At the HSE06 hybrid DFT level, a Cs2WO2F4(010) slab in C2/m (9.2 Å thick) shows an IP of 6.91 eV.
According to HSE06 hybrid DFT, the (100) surface of Ag3AsSe4 in Pmn21 (11.9 Å film) has an IP of 5.30 eV.
At the HISS level, a (11-20) film of YTlGeBr6 (thickness t ≈ 14 Å (ordered-cell indices)) shows an IP of 7.20 eV.
According to LDA+U, a Ni2PtF8(001) slab in C2/m (12.5 Å thick) (remark: not the ground state) has an IP of 7.67 eV.
According to DFT (PBEsol), a Sr2PtH6(110) slab in Cmce (7.7 Å thick) has an IP of 3.82 eV.
According to WC, an In2SnSe(110) slab in I-42d (9.0 Å thick) has an IP of 4.44 eV.
At the HISS level, a Ta-on-Sn substitution in a sheet of SnTeS4 (sublattice concentration 1/12) shows an IP of 6.07 eV.
At the vdW-DF-C09 level, a Sn3O4(100) slab in Pbam (14.6 Å thick) shows an IP of 5.37 eV.
At the HSE06 hybrid DFT level, a neutral S-site vacancy (next to 1 Cr and 2 In) in a sheet of InCrS3 (20-atom host supercell) (remark: doubtful) shows an IP of 6.45 eV.
According to WC, the (010) surface of BaMg2S3 in Immm (5.2 Å film) has an IP of 5.18 eV.
According to DFT (PBEsol), the (110) surface of BiAsSe in Pnma (7.0 Å film) has an IP of 4.61 eV.
According to HSE06 hybrid DFT, a Sr2ZnPAs(110) slab in Cmc2_1 (4.1 Å thick) has an IP of 3.51 eV.
According to HSE06 hybrid DFT, the (11-20) surface of LuTlPo2 in R-3m (13.2 Å film) has an IP of 4.50 eV.
According to rVV10, a sheet of Ga4Se3S in Pmc2_1 (1-layer-thick film) (remark: doubtful) has an IP of 6.08 eV.
According to HISS, a Ge2HfTiO6(11-20) slab in R3m (5.6 Å thick) has an IP of 6.99 eV.
According to r2SCAN meta-GGA, a Ga4BAs3Sb2(11-20) slab in R3m (8.0 Å thick) has an IP of 4.93 eV.